Simulation summary

1. rhombohedral RbClF₂ in No. 166: GGA-PBEsol total (electronic + ionic) dielectric constant 6.1